Calculated properties

HSE06 ΔSCF on r²SCAN+rVV10 geometries predicts that a Sb atom (in C5H14OSbSiTe; bonded to O and Te, and to O of the surface) of the adsorbed product of the step O-Sb(OEt)2* + Te(SiMe3)2 → O-Sb(OEt)(Te(SiMe3))* + SiMe3(OEt) (earlier: Sb(OEt)3 binds at O-H and loses OEt as EtOH) on α-cristobalite SiO2(101) surface with 4.9 single silanol groups per nm² (0.61 nm⁻² coverage) (remark: not checked against measurements; the product may have lower forms; less sure, as electrons probably drifted into a level that the hole pulls down) has a core-level Sb 3d5/2 binding-energy shift (relative to Sb bonded to 3 O in gaseous Sb(OEt)3) of -0.16 eV.